Computed values

LAK on r2SCAN geometries predicts that an O atom (bonded to 2 In and 2 Ga at 1.85 to 2.40 Å) in non-crystalline In-Ga oxide of metal composition In:Ga = 1:2 (quenched, defect-free, sample ID 8) (remark: such values missed their lab check; a learned potential made the glass; the sign means little, as η is near 1) has a quadrupole coupling C_Q of ¹⁷O of -4.05 MHz.
r²SCAN predicts that an O atom (bonded to 1 In and 2 Ga; 3.04 Å from the defect) at interstitial H (charge -1; as a hydroxyl; nearest metals Ga at 2.4 Å, In at 2.5 Å, In at 2.6 Å, Ga at 3.1 Å and In at 3.2 Å) in amorphous In-Ga oxide (In:Ga = 1:1) (remark: such values missed their lab check; a learned potential made the glass; metals trap two of the electrons, and in HSE06 such forms are almost never as stable as charge +1; includes a lasting rearrangement of the glass) has a quadrupole coupling C_Q of ¹⁷O of 4.61 MHz and a field-gradient asymmetry η of 0.15.
LAK on r2SCAN geometries predicts that an O atom (bonded to 2 In and 3 Zn; 2.96 Å from the defect) at interstitial H (charge -1; as H on metal; nearest metals Zn at 1.6 Å, Zn at 1.7 Å, In at 2.8 Å, Zn at 2.8 Å and Zn at 3.3 Å) in non-crystalline In-Zn oxide of metal composition In:Zn = 1:2 (remark: such values missed their lab check; a learned potential made the glass; usually not the lowest form at this charge) has a quadrupole coupling C_Q of ¹⁷O of -3.10 MHz.
r²SCAN predicts that an O atom (bonded to 2 In and 2 Ga; 3.63 Å from the defect) at an O vacancy holding one H (charge -1; as H on metal; the missing O was bonded to 2 In and 1 Ga; nearest metals Ga at 1.5 Å, In at 2.0 Å, In at 2.6 Å, In at 3.2 Å and Ga at 3.2 Å) in non-crystalline In-Ga oxide of metal composition In:Ga = 2:1 (remark: such values missed their lab check; a learned potential made the glass; it may ionize in a larger cell; metals trap two of the electrons, and in HSE06 such forms are almost never as stable as charge +1; the sign means little, as η is near 1) has a quadrupole coupling C_Q of ¹⁷O of 2.02 MHz and a field-gradient asymmetry η of 0.98.
HSE06 on r2SCAN geometries gives an O atom (bonded to 4 Zn; 3.07 Å from the defect) at an O vacancy with one H 4.2 Å away (charge -1; as H on metal; the missing O was bonded to 1 Ga and 3 Zn; the metals nearest to the vacant site are Zn at 1.4 Å, Zn at 1.4 Å, Zn at 1.6 Å, Zn at 3.4 Å and Zn at 3.4 Å) in amorphous phase of In-Ga-Zn-O with 1:3:6 cation stoichiometry (remark: such values missed their lab check; a learned potential made the glass; metals trap two of the electrons, and in HSE06 such forms are almost never as stable as charge +1; the sign means little, as η is near 1) a quadrupole coupling C_Q of ¹⁷O of 2.19 MHz.
LAK on r2SCAN geometries gives an O atom (bonded to 3 Zn; 3.88 Å from the defect) at interstitial H (charge -1; as a hydroxyl; nearest metals Ga at 2.5 Å, Zn at 2.6 Å, Zn at 2.7 Å, Zn at 2.8 Å and Ga at 2.8 Å) in non-crystalline Ga-Zn oxide of metal composition Ga:Zn = 1:2 (remark: such values missed their lab check; a learned potential made the glass; metals trap two of the electrons, and in HSE06 such forms are almost never as stable as charge +1) a quadrupole coupling C_Q of ¹⁷O of 3.58 MHz.
r2SCAN with semicore states predicts that an O atom (bonded to 2 In and 1 Ga at 1.83 to 2.18 Å) in amorphous phase of In-Ga-Zn-O with 3:2:1 cation stoichiometry (quenched, defect-free, sample ID 3) (remark: such values missed their lab check; a learned potential made the glass) has a quadrupole coupling C_Q of ¹⁷O of 4.45 MHz.
r2SCAN with semicore states gives an O atom (bonded to 2 Ga and 1 Zn at 1.81 to 2.02 Å) in non-crystalline Ga-Zn oxide of metal composition Ga:Zn = 5:1 (quenched, defect-free, sample ID 3) (remark: such values missed their lab check; a learned potential made the glass) a quadrupole coupling C_Q of ¹⁷O of 4.07 MHz.
LAK on r2SCAN geometries gives an O atom (bonded to 2 In and 2 Zn at 2.04 to 2.11 Å) in non-crystalline In-Zn oxide of metal composition In:Zn = 2:1 (quenched, defect-free, sample ID 4) (remark: such values missed their lab check; a learned potential made the glass) a quadrupole coupling C_Q of ¹⁷O of 1.96 MHz.
r²SCAN predicts that an O atom (bonded to 2 Ga and 1 Zn; to 2 Ga and 2 Zn without the defect; 2.62 Å from the defect) at an O vacancy (charge +2; the missing O was bonded to 1 In, 1 Ga and 2 Zn; nearest metals Zn at 2.2 Å, Zn at 2.4 Å, Ga at 2.5 Å, In at 2.6 Å and Ga at 3.5 Å) in amorphous InGaZnO4 (remark: such values missed their lab check; a learned potential made the glass) has a quadrupole coupling C_Q of ¹⁷O of 3.43 MHz and a field-gradient asymmetry η of 0.28.
LAK on r2SCAN geometries gives an O atom (bonded to 3 Ga at 1.86 to 1.93 Å) (the 2nd highest in coupling of 3 such) in amorphous Ga2O3 (quenched, defect-free, sample ID 5) (remark: such values missed their lab check; a learned potential made the glass) a quadrupole coupling C_Q of ¹⁷O of 5.03 MHz.
HSE06 on r2SCAN geometries predicts that an O atom (bonded to 1 Ga and 3 Zn; 2.11 Å from the defect) at interstitial H (charge -1; as a hydroxyl; nearest metals Zn at 2.3 Å, Zn at 2.3 Å, Zn at 2.4 Å, Zn at 2.4 Å and Zn at 2.5 Å) in non-crystalline Ga-Zn oxide of metal composition Ga:Zn = 1:5 (remark: such values missed their lab check; a learned potential made the glass; it may ionize in a larger cell; metals trap two of the electrons, and in HSE06 such forms are almost never as stable as charge +1; includes a lasting rearrangement of the glass; the sign means little, as η is near 1) has a quadrupole coupling C_Q of ¹⁷O of -2.78 MHz.
HSE06 on r2SCAN geometries predicts that an O atom (bonded to 2 In, 1 Ga and 1 Zn; to 2 In and 1 Zn without the defect; 1.64 Å from the defect) at an O vacancy with one H 3.9 Å away (charge -1; as H on metal; the missing O was bonded to 2 In and 1 Zn; the metals nearest to the vacant site are Ga at 1.1 Å, Zn at 1.8 Å, Zn at 2.0 Å, In at 3.3 Å and Zn at 3.4 Å) in amorphous In-Ga-Zn oxide (In:Ga:Zn = 3:1:1) (remark: such values missed their lab check; a learned potential made the glass; it may ionize in a larger cell; metals trap two of the electrons, and in HSE06 such forms are almost never as stable as charge +1) has a quadrupole coupling C_Q of ¹⁷O of -2.75 MHz.
LAK on r2SCAN geometries gives an O atom (bonded to 2 In and 1 Zn; 1.63 Å from the defect) at interstitial H (charge -1; as a hydroxyl; nearest metals Ga at 2.3 Å, In at 2.7 Å, Zn at 2.7 Å, In at 2.9 Å and In at 3.0 Å) in amorphous In-Ga-Zn oxide (In:Ga:Zn = 2:1:3) (remark: such values missed their lab check; a learned potential made the glass; the structure isn't a minimum in HSE06; it may ionize in a larger cell; metals trap two of the electrons, and in HSE06 such forms are almost never as stable as charge +1) a quadrupole coupling C_Q of ¹⁷O of 3.14 MHz.
HSE06 on r2SCAN geometries gives an O atom (bonded to 1 Ga and 3 Zn; 3.33 Å from the defect) at an O vacancy (charge 0; the missing O was bonded to 1 Ga and 3 Zn; nearest metals Zn at 1.6 Å, Zn at 1.6 Å, Zn at 1.9 Å, Ga at 2.2 Å and Ga at 3.2 Å) in amorphous Ga-Zn oxide (Ga:Zn = 1:1) (remark: such values missed their lab check; a learned potential made the glass) a quadrupole coupling C_Q of ¹⁷O of -2.58 MHz.
HSE06 on r2SCAN geometries gives an O atom (bonded to 1 In and 2 Ga; 2.94 Å from the defect) at interstitial H (charge -1; as a hydroxyl; nearest metals Ga at 2.5 Å, Ga at 2.7 Å, In at 2.7 Å, In at 2.7 Å and Zn at 2.8 Å) in amorphous phase of In-Ga-Zn-O with 1:4:1 cation stoichiometry (remark: such values missed their lab check; a learned potential made the glass; metals trap two of the electrons, and in HSE06 such forms are almost never as stable as charge +1; includes a lasting rearrangement of the glass) a quadrupole coupling C_Q of ¹⁷O of 4.54 MHz.
LAK on r2SCAN geometries gives an O atom (bonded to 1 Ga and 2 Zn; 2.73 Å from the defect) at an O vacancy holding two H (charge +2; as one H on metal and a hydroxyl; the missing O was bonded to 2 In and 1 Ga; nearest metals Ga at 1.8 Å, In at 2.1 Å, In at 2.5 Å, Ga at 2.9 Å and Zn at 3.1 Å) in amorphous phase of In-Ga-Zn-O with 2:3:1 cation stoichiometry (remark: such values missed their lab check; a learned potential made the glass) a quadrupole coupling C_Q of ¹⁷O of 5.24 MHz.
r2SCAN with semicore states predicts that an O atom (bonded to 3 Ga at 1.87 to 2.15 Å) in amorphous In-Ga oxide (In:Ga = 1:5) (defect-free, quenched sample 7) (remark: such values missed their lab check; a learned potential made the glass) has a quadrupole coupling C_Q of ¹⁷O of 3.12 MHz.
LAK on r2SCAN geometries predicts that an O atom (bonded to 1 In, 1 Ga and 2 Zn; to 1 In, 1 Ga and 1 Zn without the defect; 2.92 Å from the defect) at an O vacancy holding two H (charge +2; as one H on metal and a hydroxyl; the missing O was bonded to 2 Ga and 1 Zn; nearest metals Ga at 1.6 Å, Zn at 2.7 Å, Ga at 2.8 Å, Ga at 2.8 Å and Ga at 3.1 Å) in amorphous In-Ga-Zn oxide (In:Ga:Zn = 1:2:1) (remark: such values missed their lab check; a learned potential made the glass) has a quadrupole coupling C_Q of ¹⁷O of -2.58 MHz.
r2SCAN with semicore states predicts that an O atom (bonded to 2 Ga at 1.78 to 1.81 Å) in non-crystalline Ga-Zn oxide of metal composition Ga:Zn = 2:1 (quenched, defect-free, sample ID 4) (remark: such values missed their lab check; a learned potential made the glass) has a quadrupole coupling C_Q of ¹⁷O of -4.69 MHz.
LAK on r2SCAN geometries gives an O atom (bonded to 1 In, 1 Ga and 2 Zn; to 1 In, 1 Ga and 1 Zn without the defect; 3.52 Å from the defect) at an O vacancy (charge 0; the missing O was bonded to 4 In; nearest metals In at 2.0 Å, In at 2.1 Å, In at 2.2 Å, In at 2.6 Å and Ga at 3.5 Å) in amorphous In-Ga-Zn oxide (In:Ga:Zn = 3:1:2) (remark: such values missed their lab check; a learned potential made the glass; includes a lasting rearrangement of the glass) a quadrupole coupling C_Q of ¹⁷O of 2.36 MHz.
LAK on r2SCAN geometries gives an O atom (bonded to 3 In; 3.40 Å from the defect) at an O vacancy with one H 2.8 Å away (charge -1; as H on metal; the missing O was bonded to 2 In and 1 Zn; the metals nearest to the vacant site are In at 1.8 Å, Zn at 1.9 Å, In at 2.5 Å, Zn at 2.7 Å and In at 3.6 Å) in non-crystalline In-Zn oxide of metal composition In:Zn = 5:1 (remark: such values missed their lab check; a learned potential made the glass; it may ionize in a larger cell; metals trap two of the electrons, and in HSE06 such forms are almost never as stable as charge +1; the sign means little, as η is near 1) a quadrupole coupling C_Q of ¹⁷O of 3.00 MHz.